First-principles data

rev-vdW-DF2 predicts that tetragonal RbMnAs [P4/nmm] has a magnetic moment per atom of 0.00 μB/atom.
r2SCAN+rVV10 gives rhombohedral Pt$_{2}$Cu$_{2}$Mn [R$\bar{3}$m] (remark: not the ground state) a magnetic moment per atom of 0.80 μB/atom.
rVV10 gives FeCo3Ni3 [P63/m] (-1.2% biaxial strain in the (0001) plane) a magnetic moment per atom of 1.31 μB/atom.
BEEF-vdW predicts that monoclinic FePd$_{2}$PtNi$_{4}$ [P2/m] has a magnetic moment per atom of 0.82 μB/atom.
HSE06 gives MgMnCu2N [P4/mmm] a magnetic moment per atom of 0.00 μB/atom.
r²SCAN predicts that tetragonal FeCo$_{2}$PtN [P4/mmm] (at 9 GPa) has a magnetic moment per atom of 1.29 μB/atom.
PBEsol predicts that monoclinic MnTiVO$_{4}$ [Cm] (+1.6% biaxial strain in the (010) plane, other dimensions held) has a magnetic moment per atom of 0.38 μB/atom.
HSE06 gives PbFeBa₂S₆ [P4/mmm] a magnetic moment per atom of 0.42 μB/atom.
r2SCAN+rVV10 predicts that trigonal CoNi$_{3}$Cu$_{2}$ [P$\bar{3}$m1] has a magnetic moment per atom of 0.63 μB/atom.
r2SCAN+rVV10 predicts that tetragonal FePt$_{3}$ [I4/mmm] (-1.5% biaxial strain in the (001) plane) has a magnetic moment per atom of 1.06 μB/atom. Experiment gives unstrained FePt3 (disordered fcc, Fm-3m) a saturation moment per atom of 1 μB (disordered by cold working, low temperature).
SOGGA11 predicts that tetragonal Ca$_{3}$V$_{2}$O$_{7}$ [I4/mmm] has a magnetic moment per atom of 0.01 μB/atom.
vdW-DF-C09 gives CoAgCu3 [R3m] a magnetic moment per atom of 0.31 μB/atom.
r²SCAN gives hexagonal URuGa [P$\bar{6}$2m] (+1.5% uniaxial strain along [0001]) a magnetic moment per atom of 0.66 μB/atom.
SOGGA11 predicts that trigonal FeCoZn [P3m1] has a magnetic moment per atom of 1.04 μB/atom.
r²SCAN predicts that tetragonal LiCa$_{2}$RuO$_{6}$ [I4/m] (+0.8% uniaxial strain along [110]) has a magnetic moment per atom of 0.10 μB/atom.
r²SCAN gives tetragonal Ti$_{6}$IrCo [I4/mmm] a magnetic moment per atom of 0.14 μB/atom.
r²SCAN predicts that monoclinic V$_{4}$Cu$_{5}$O$_{12}$ [C2/c] has a magnetic moment per atom of 0.14 μB/atom.
PBEsol gives tetragonal FeNi$_{4}$Zn$_{3}$ [P4/mmm] (+2% biaxial strain in the (001) plane) a magnetic moment per atom of 0.43 μB/atom.
r2SCAN+rVV10 predicts that trigonal Co$_{3}$CuAl$_{4}$ [P3m1] has a magnetic moment per atom of 0.58 μB/atom.
HSE06 gives Sr4TiCoO8 [Cmmm] (at 8 GPa) a magnetic moment per atom of 0.07 μB/atom.
PBEsol predicts that rhombohedral LaCrS$_{3}$ [R$\bar{3}$] has a magnetic moment per atom of 0.00 μB/atom.
rVV10 predicts that CsCl-type CoSi [Pm$\bar{3}$m] (spins ferromagnetic) has a magnetic moment per atom of 0.31 μB/atom.
PBEsol gives monoclinic MnFeCo$_{3}$PtNi$_{2}$ [P2/m] (+3.6% biaxial strain in the (001) plane, other dimensions held) a magnetic moment per atom of 1.55 μB/atom.
WC predicts that CsCl-type MnPd (+1.2% biaxial strain in the (001) plane) (remark: not the ground state) has a magnetic moment per atom of 2.19 μB/atom.